AlN, Sr incorporated on the Al sublattice (Sr_Al), charge +1, spin 1, about Cs symmetry, nucleus: N with 4 Al at 1.85 to 1.90 Å, 2.78 Å from the atom with the most spin, mean of 2 alike by DFT-HSE06 -> nitrogen-14 hyperfine interaction tensor eigenvalue closest to zero 0.24 MHz, ¹⁴N A-tensor eigenvalue of intermediate magnitude 0.26 MHz, ¹⁴N HFC tensor principal value of greatest magnitude 4.92 MHz, core-polarization contribution to the ¹⁴N isotropic hyperfine coupling constant -1.46 MHz